Relaxed structures from a DFT study of S on Zn's site at the S core of the 30° Shockley partial in ZnS (F-43m)

They can include metastable forms and reference structures, such as a clean host or a free molecule. Learned potentials proposed many of the starting structures, and made any amorphous part.

The host after the guest has left (288 S and 288 Zn atoms), relaxed in r2SCAN:
576
Lattice="20.4859 -18.6917 0.9476 19.2474 18.6917 -1.1336 0 0 15.2456" pbc="T T T"
Zn 12.673 9.665 -0.491
Zn 25.906 9.778 -0.498
S 12.701 12.028 -0.471
S 21.543 5.83 -0.369
Zn 17.086 6.547 -0.39
Zn 23.72 6.639 -0.416
S 17.097 8.898 -0.41
S 23.717 8.962 -0.426
Zn 19.296 9.69 -0.392
S 19.327 12.03 -0.364
S 25.918 12.093 -0.447
Zn 14.922 12.781 -0.389
Zn 21.529 12.834 -0.381
Zn 21.589 3.5 -0.292
S 21.577 15.168 -0.311
Zn 17.195 15.919 -0.284
S 24.037 -0.395 -0.071
Zn 19.621 0.374 -0.079
Zn 26.159 0.451 -0.101
S 17.478 -0.421 -0.023
S 22.026 -3.504 0.116
Zn 24.209 -2.732 0.121
S 28.761 -3.431 0.216
Zn 17.583 -2.739 0.158
Zn 15.471 -5.866 0.339
Zn 28.741 -5.817 0.29
S 15.434 -3.569 0.311
S 11.079 -9.701 0.52
S 13.272 -6.639 0.498
Zn 31.002 -2.779 0.543
Zn 8.88 -5.814 0.61
S 35.456 -3.56 0.637
Zn 11.098 -2.706 0.618
S 8.887 -3.501 0.699
Zn 4.538 -2.71 0.785
S 31.189 -0.4 0.825
S 37.785 -0.43 0.779
Zn 9.012 0.431 0.826
Zn 35.617 0.37 0.822
S 4.622 -0.374 0.891
S 11.127 -0.408 0.899
Zn 2.446 0.402 0.937
S 35.746 2.698 1.007
S 9.249 2.761 1.1
Zn 4.808 3.53 1.071
Zn 31.469 3.607 1.133
Zn 11.524 3.447 1.248
S 31.443 5.9 1.213
Zn 7.096 6.636 1.183
Zn 29.263 0.636 1.319
S 11.53 5.811 1.302
S 29.253 2.88 1.358
Zn 13.759 6.526 1.444
Zn 27.015 6.701 1.374
S 13.776 8.891 1.425
S 27.016 9.006 1.398
S 16.088 2.677 1.536
S 18.223 5.803 1.527
S 24.847 5.866 1.487
Zn 20.412 6.593 1.535
S 20.412 8.929 1.514
Zn 15.986 9.661 1.493
Zn 22.605 9.733 1.485
S 16.019 12.012 1.518
S 22.627 12.063 1.519
Zn 18.229 12.799 1.545
Zn 24.827 12.874 1.468
S 22.727 2.722 1.626
Zn 18.271 3.461 1.601
Zn 24.874 3.55 1.557
S 18.281 15.141 1.615
Zn 20.494 15.948 1.603
S 14.218 -0.46 1.798
S 20.754 -0.405 1.842
S 27.334 -0.374 1.833
Zn 22.904 0.399 1.818
Zn 16.337 0.353 1.872
S 23.073 -15.953 2.029
S 25.37 -3.477 2.043
Zn 20.885 -2.734 2.012
Zn 18.708 -15.192 2.079
S 25.362 -12.819 2.096
Zn 20.968 -12.061 2.114
S 20.993 -9.729 2.147
Zn 23.192 -8.94 2.126
S 23.196 -6.6 2.105
Zn 18.76 -5.845 2.14
Zn 25.393 -5.83 2.122
S 18.717 -3.524 2.066
Zn 27.574 -2.742 2.085
S 18.766 -12.865 2.159
S 27.613 -9.701 2.157
Zn 16.598 -8.965 2.223
Zn 29.834 -8.962 2.231
S 16.583 -6.656 2.233
S 29.854 -6.592 2.211
Zn 14.326 -2.726 2.22
Zn 14.409 -12.04 2.255
S 14.392 -9.734 2.324
Zn 9.975 -8.914 2.439
Zn 32.086 -5.889 2.378
Zn 12.179 -5.839 2.422
S 9.968 -6.607 2.505
S 12.153 -3.539 2.514
S 32.124 -3.524 2.451
Zn 34.367 -2.784 2.545
Zn 7.829 -2.689 2.619
S 5.616 -3.493 2.68
S 7.892 -0.357 2.737
S 34.492 -0.434 2.716
Zn 38.896 0.375 2.693
S 1.341 -0.404 2.835
Zn 5.727 0.422 2.806
Zn 32.364 0.424 2.753
Zn 12.352 0.31 2.92
Zn 34.698 3.516 2.923
S 32.482 2.734 3.021
S 5.899 2.76 2.975
Zn 8.138 3.52 3.002
S 8.19 5.869 3.093
Zn 30.346 6.69 3.134
S 12.627 2.666 3.173
Zn 10.424 6.588 3.198
S 10.447 8.952 3.203
Zn 28.113 3.65 3.277
S 28.138 5.936 3.269
Zn 12.673 9.67 3.323
Zn 25.905 9.778 3.314
S 12.701 12.032 3.341
Zn 14.877 3.357 3.403
S 14.871 5.74 3.362
S 21.543 5.83 3.443
Zn 17.07 6.534 3.424
Zn 23.72 6.639 3.396
S 17.092 8.888 3.402
S 23.717 8.962 3.386
Zn 19.291 9.685 3.42
S 19.325 12.027 3.447
S 25.918 12.093 3.364
Zn 14.922 12.783 3.423
Zn 21.527 12.832 3.431
S 19.423 2.702 3.524
S 26.004 2.755 3.469
Zn 21.591 3.499 3.522
S 21.576 15.166 3.5
Zn 17.195 15.92 3.527
S 24.037 -0.396 3.74
Zn 19.614 0.371 3.729
Zn 26.159 0.451 3.711
S 17.468 -0.418 3.786
Zn 21.988 -15.174 3.94
S 22.026 -3.504 3.927
Zn 24.208 -2.733 3.932
S 19.779 -15.983 3.978
S 22.059 -12.838 4.013
Zn 24.268 -12.047 4.004
S 24.302 -9.704 4.032
S 19.879 -6.625 4.044
S 26.53 -6.573 4.037
Zn 22.066 -5.839 4.008
S 28.761 -3.431 4.028
Zn 17.576 -2.74 3.963
S 15.477 -12.859 4.147
Zn 17.685 -12.074 4.073
S 17.695 -9.755 4.119
Zn 19.888 -8.952 4.056
Zn 26.511 -8.93 4.059
Zn 15.472 -5.858 4.14
Zn 28.742 -5.817 4.102
S 15.428 -3.563 4.108
Zn 13.292 -8.942 4.243
S 11.08 -9.7 4.33
S 13.275 -6.64 4.308
Zn 8.879 -5.813 4.425
S 35.457 -3.558 4.448
Zn 31.002 -2.778 4.355
S 8.887 -3.5 4.511
Zn 11.101 -2.706 4.453
Zn 4.537 -2.711 4.597
S 31.189 -0.4 4.636
S 37.785 -0.429 4.59
Zn 35.617 0.37 4.634
S 4.618 -0.374 4.702
S 11.115 -0.405 4.706
Zn 2.442 0.402 4.749
Zn 8.991 0.411 4.664
S 35.746 2.698 4.819
S 9.229 2.749 4.914
Zn 4.806 3.531 4.885
Zn 31.468 3.606 4.944
S 31.442 5.899 5.024
Zn 7.095 6.637 5
Zn 29.262 0.634 5.13
Zn 11.498 3.432 5.059
S 11.523 5.802 5.112
S 29.253 2.878 5.169
Zn 27.013 6.699 5.186
S 13.774 8.886 5.236
S 27.013 9.003 5.21
S 16.072 2.655 5.342
S 18.216 5.794 5.337
S 24.846 5.864 5.299
Zn 13.753 6.519 5.254
Zn 20.405 6.587 5.345
S 20.408 8.924 5.325
Zn 15.983 9.657 5.304
Zn 22.601 9.73 5.296
S 16.018 12.009 5.329
S 22.624 12.059 5.33
Zn 24.824 12.87 5.281
S 22.727 2.72 5.438
Zn 18.252 3.45 5.409
Zn 24.873 3.548 5.369
Zn 18.227 12.797 5.356
S 18.279 15.139 5.426
Zn 20.492 15.947 5.414
S 14.234 -0.541 5.578
S 27.334 -0.375 5.644
Zn 22.899 0.397 5.628
S 20.749 -0.406 5.651
Zn 16.295 0.319 5.701
S 23.072 -15.953 5.841
Zn 20.881 -2.735 5.821
Zn 18.708 -15.191 5.891
S 25.361 -12.819 5.908
Zn 20.968 -12.061 5.925
Zn 23.192 -8.94 5.938
S 23.196 -6.6 5.917
Zn 25.393 -5.831 5.935
S 18.711 -3.523 5.874
S 25.37 -3.478 5.855
Zn 27.574 -2.743 5.897
S 18.765 -12.865 5.97
S 20.992 -9.729 5.958
S 27.613 -9.701 5.971
Zn 16.597 -8.965 6.031
Zn 29.832 -8.959 6.049
S 16.58 -6.656 6.038
S 29.854 -6.59 6.024
Zn 18.757 -5.844 5.95
Zn 14.41 -12.042 6.066
S 14.393 -9.737 6.133
Zn 14.344 -2.737 6.073
Zn 9.973 -8.919 6.25
Zn 32.086 -5.888 6.191
Zn 12.176 -5.848 6.234
S 9.964 -6.614 6.316
S 12.157 -3.555 6.328
S 32.124 -3.523 6.263
Zn 34.367 -2.783 6.357
Zn 7.825 -2.698 6.436
S 5.611 -3.498 6.492
S 34.493 -0.434 6.528
Zn 38.894 0.375 6.504
S 1.338 -0.405 6.646
S 7.873 -0.368 6.56
Zn 5.715 0.421 6.622
Zn 32.364 0.424 6.565
Zn 12.456 0.299 6.7
Zn 34.697 3.515 6.735
S 32.481 2.733 6.832
S 5.894 2.759 6.789
Zn 8.134 3.514 6.824
S 8.19 5.864 6.907
Zn 30.345 6.685 6.945
S 12.633 2.665 6.97
Zn 10.425 6.58 7.014
S 10.447 8.946 7.016
Zn 28.113 3.647 7.088
S 28.137 5.933 7.08
Zn 12.673 9.666 7.135
Zn 25.903 9.775 7.126
Zn 14.876 3.358 7.208
S 14.871 5.741 7.172
Zn 17.069 6.532 7.235
Zn 23.717 6.637 7.207
S 17.09 8.887 7.213
S 23.714 8.959 7.197
Zn 19.29 9.683 7.231
S 12.701 12.029 7.153
S 25.916 12.089 7.176
Zn 14.922 12.781 7.235
Zn 21.525 12.83 7.242
S 19.417 2.699 7.332
S 26.003 2.753 7.28
Zn 21.585 3.497 7.332
S 21.54 5.827 7.254
S 19.323 12.025 7.258
S 21.572 15.164 7.311
Zn 17.195 15.919 7.339
S 24.036 -0.397 7.55
Zn 19.613 0.368 7.544
Zn 26.157 0.449 7.521
S 17.473 -0.425 7.603
S 22.023 -3.505 7.737
Zn 24.206 -2.734 7.743
S 19.779 -15.982 7.789
Zn 21.988 -15.173 7.753
S 22.058 -12.838 7.826
Zn 24.268 -12.048 7.818
S 24.302 -9.704 7.845
S 26.529 -6.575 7.849
Zn 22.064 -5.839 7.818
S 28.761 -3.433 7.841
Zn 17.578 -2.743 7.779
Zn 17.684 -12.074 7.884
S 17.692 -9.755 7.93
Zn 19.886 -8.952 7.867
Zn 26.511 -8.932 7.874
S 19.876 -6.625 7.854
Zn 28.742 -5.819 7.917
S 15.442 -3.592 7.939
S 15.476 -12.859 7.959
Zn 15.476 -5.881 7.957
S 11.078 -9.706 8.141
Zn 13.291 -8.952 8.053
S 13.275 -6.653 8.118
Zn 8.878 -5.816 8.237
Zn 31.001 -2.779 8.167
S 35.456 -3.56 8.26
S 8.889 -3.505 8.323
Zn 11.105 -2.705 8.258
Zn 4.533 -2.713 8.409
S 31.189 -0.401 8.448
S 37.785 -0.43 8.402
Zn 35.617 0.37 8.446
S 4.608 -0.377 8.516
S 11.136 -0.404 8.453
Zn 9.009 0.399 8.472
Zn 2.436 0.402 8.562
S 35.745 2.698 8.63
S 9.236 2.741 8.726
Zn 4.806 3.529 8.701
Zn 31.468 3.604 8.755
S 31.442 5.897 8.836
Zn 7.098 6.631 8.816
Zn 29.262 0.633 8.942
Zn 11.509 3.417 8.87
S 11.527 5.791 8.925
S 29.253 2.877 8.981
Zn 27.012 6.696 8.997
S 13.774 8.882 9.047
S 27.011 8.999 9.021
S 16.071 2.653 9.149
S 18.215 5.792 9.148
S 24.845 5.862 9.109
Zn 13.754 6.513 9.067
S 20.407 8.922 9.136
Zn 15.982 9.655 9.115
Zn 22.599 9.728 9.108
S 16.017 12.007 9.14
S 22.622 12.057 9.141
Zn 24.822 12.868 9.092
S 22.726 2.719 9.248
Zn 18.249 3.446 9.218
Zn 24.872 3.547 9.18
Zn 20.403 6.586 9.156
Zn 18.226 12.796 9.168
S 18.279 15.138 9.238
Zn 20.492 15.946 9.227
S 14.232 -0.549 9.429
Zn 22.902 0.396 9.439
S 20.754 -0.407 9.463
S 27.332 -0.375 9.455
Zn 16.289 0.316 9.504
Zn 20.883 -2.736 9.634
S 23.071 -15.953 9.654
Zn 18.707 -15.191 9.703
S 25.362 -12.82 9.722
Zn 20.967 -12.061 9.737
Zn 23.19 -8.94 9.749
S 23.193 -6.6 9.728
Zn 25.391 -5.83 9.745
S 18.716 -3.528 9.689
S 25.368 -3.478 9.666
Zn 27.572 -2.743 9.708
S 18.764 -12.864 9.782
S 20.99 -9.728 9.77
S 27.614 -9.705 9.784
Zn 16.597 -8.971 9.846
S 29.855 -6.598 9.838
Zn 18.757 -5.847 9.763
Zn 14.409 -12.044 9.878
S 14.391 -9.739 9.948
Zn 29.835 -8.97 9.866
S 16.582 -6.665 9.858
Zn 14.339 -2.749 9.877
Zn 12.175 -5.857 10.04
Zn 32.085 -5.891 10.002
Zn 9.971 -8.924 10.061
S 9.962 -6.621 10.127
S 12.156 -3.57 10.129
S 32.124 -3.526 10.075
Zn 34.366 -2.785 10.168
Zn 7.823 -2.701 10.244
S 5.608 -3.501 10.301
S 34.492 -0.435 10.34
Zn 38.895 0.375 10.317
S 7.871 -0.374 10.358
Zn 5.72 0.42 10.428
Zn 32.363 0.424 10.377
S 1.338 -0.405 10.461
Zn 12.407 0.263 10.51
Zn 34.697 3.515 10.547
S 32.481 2.733 10.644
S 5.902 2.757 10.601
Zn 8.15 3.502 10.642
S 8.195 5.855 10.722
S 12.64 2.641 10.779
Zn 10.438 6.551 10.841
Zn 30.345 6.686 10.757
S 10.45 8.926 10.832
Zn 28.113 3.647 10.899
S 28.136 5.933 10.891
Zn 12.671 9.662 10.946
Zn 25.902 9.771 10.937
Zn 14.875 3.346 11.019
S 14.872 5.734 10.984
Zn 17.068 6.53 11.046
Zn 23.717 6.635 11.018
S 17.09 8.885 11.024
S 23.713 8.958 11.008
Zn 19.29 9.683 11.043
S 12.7 12.025 10.964
S 25.912 12.084 10.987
Zn 14.921 12.78 11.046
S 19.419 2.699 11.142
S 26.003 2.754 11.091
Zn 21.586 3.497 11.142
S 21.54 5.827 11.064
S 19.323 12.025 11.07
Zn 21.526 12.83 11.054
S 21.575 15.165 11.123
Zn 17.194 15.918 11.15
Zn 26.158 0.45 11.333
S 17.482 -0.428 11.406
S 24.036 -0.396 11.363
Zn 19.62 0.369 11.353
S 19.778 -15.983 11.601
Zn 21.987 -15.174 11.565
S 22.057 -12.838 11.637
Zn 24.267 -12.048 11.628
Zn 22.064 -5.839 11.631
S 22.024 -3.505 11.55
Zn 17.579 -2.745 11.589
Zn 24.207 -2.733 11.555
Zn 17.684 -12.075 11.697
S 17.693 -9.756 11.745
S 24.301 -9.704 11.655
Zn 19.886 -8.952 11.68
Zn 26.509 -8.931 11.683
S 19.877 -6.625 11.668
S 26.528 -6.574 11.659
Zn 28.741 -5.818 11.725
S 28.76 -3.432 11.651
S 15.476 -12.859 11.772
Zn 15.472 -5.881 11.772
S 15.442 -3.591 11.752
Zn 13.29 -8.948 11.867
S 13.271 -6.648 11.934
S 11.078 -9.705 11.953
Zn 8.873 -5.823 12.046
Zn 31.001 -2.779 11.978
Zn 11.084 -2.687 12.036
S 35.456 -3.561 12.071
S 8.878 -3.517 12.132
Zn 4.537 -2.713 12.22
S 37.785 -0.43 12.214
S 4.618 -0.377 12.329
S 11.148 -0.436 12.266
S 31.189 -0.401 12.259
Zn 9.055 0.367 12.256
Zn 35.617 0.369 12.257
Zn 2.444 0.401 12.374
S 35.745 2.697 12.442
S 9.25 2.721 12.543
Zn 4.808 3.528 12.508
Zn 31.468 3.606 12.567
S 31.442 5.899 12.648
Zn 7.096 6.634 12.62
Zn 11.538 3.324 12.706
S 11.538 5.738 12.749
Zn 29.263 0.635 12.754
S 29.253 2.879 12.792
Zn 27.013 6.698 12.808
S 27.013 9.002 12.832
S 24.846 5.864 12.921
Zn 13.749 6.509 12.873
S 13.773 8.878 12.858
S 20.41 8.925 12.947
Zn 15.981 9.655 12.925
Zn 22.602 9.73 12.919
Zn 24.825 12.871 12.902
S 16.077 2.652 12.964
Zn 18.252 3.448 13.027
Zn 24.873 3.548 12.991
S 18.22 5.794 12.959
Zn 20.407 6.588 12.967
S 16.017 12.008 12.951
S 22.625 12.06 12.953
Zn 18.227 12.796 12.978
S 18.28 15.139 13.049
Zn 20.493 15.946 13.037
S 22.727 2.72 13.059
S 14.219 -0.521 13.235
S 20.754 -0.406 13.277
S 27.333 -0.375 13.267
Zn 16.303 0.299 13.297
Zn 22.903 0.398 13.252
Zn 20.883 -2.734 13.447
S 23.073 -15.953 13.464
Zn 18.707 -15.192 13.514
S 25.361 -12.82 13.531
Zn 20.967 -12.061 13.548
S 23.195 -6.6 13.539
S 18.715 -3.524 13.503
S 25.369 -3.477 13.477
Zn 27.573 -2.742 13.519
S 18.765 -12.865 13.594
S 20.991 -9.729 13.581
S 27.613 -9.703 13.592
Zn 23.191 -8.94 13.561
S 29.854 -6.595 13.645
Zn 18.758 -5.845 13.576
Zn 25.392 -5.83 13.556
Zn 14.409 -12.041 13.69
Zn 16.597 -8.967 13.66
Zn 29.834 -8.965 13.668
S 16.581 -6.658 13.674
Zn 14.336 -2.736 13.665
S 14.392 -9.735 13.76
Zn 32.085 -5.891 13.812
Zn 9.973 -8.92 13.873
S 9.964 -6.616 13.939
Zn 12.173 -5.836 13.854
S 12.147 -3.546 13.936
S 32.124 -3.525 13.886
Zn 34.366 -2.785 13.979
S 5.613 -3.497 14.114
Zn 7.829 -2.696 14.05
Zn 38.896 0.374 14.128
S 7.896 -0.367 14.171
S 34.492 -0.435 14.151
Zn 5.737 0.419 14.238
Zn 32.364 0.424 14.188
S 1.34 -0.405 14.272
S 5.903 2.758 14.41
Zn 8.146 3.512 14.43
Zn 34.697 3.516 14.358
S 32.481 2.734 14.455
S 8.193 5.864 14.526
Zn 10.432 6.571 14.621
Zn 30.346 6.689 14.569
S 10.449 8.94 14.634
S 12.704 2.64 14.665
Zn 28.113 3.649 14.711
S 28.138 5.936 14.703
Zn 14.912 3.403 14.832
S 14.887 5.768 14.796
S 26.004 2.755 14.903
Zn 13.007 0.268 14.953
S 19.421 2.703 14.955
S 19.779 -15.983 15.412
Zn 21.988 -15.174 15.375
S 22.058 -12.839 15.448
Zn 24.267 -12.048 15.438
Zn 22.066 -5.839 15.442
Zn 17.685 -12.074 15.508
S 24.302 -9.704 15.466
Zn 19.887 -8.952 15.491
Zn 26.51 -8.93 15.492
S 19.879 -6.625 15.479
S 26.529 -6.573 15.47
S 15.476 -12.858 15.583
S 17.694 -9.755 15.556
Zn 13.291 -8.941 15.678
